Simulation summary

## (010)-oriented Si2N2O surface [Cmc2_1], 5.5 Å slab
PW91 results
computed band gap: 2.69 eV

## (11-20)-oriented Ge5C surface [P3m1], 7.5 Å slab
r2SCAN results
electron affinity: 4.53 eV

## GeBi2S2Te2, Cl substitutional on S (Cl_S) (6-fold site) in a sheet, 1 out of 8
PBE results
remark: doubtful
work function: 4.75 eV

## SnGeS3Se [P3m1]
PBE+D3(BJ) results
lattice constant a: 3.581 Å
lattice constant c: 11.70 Å